Compound, Space group, Case, Method, Remark, Result
Ca2MoO5(100) surface, C2, 12.9 Å slab, DFT-r2SCAN, -, electron affinity 2.74 eV
Hf2As(10-10) surface, P-62m, 12.5 Å slab, PET-OMAD-S (machine-learned potential), -, surface energy 1.52 J/m2
Zr2PdSb3, P-4m2, "neutral vacant antimony site (5-fold site), 24-atom host supercell", r²SCAN-L, -, density of states within about 0.4 eV of the Fermi level 0.552 states/eV per atom
MoSSe, -, 2D sheet, DFT-r2SCAN, doubtful, electron affinity 4.62 eV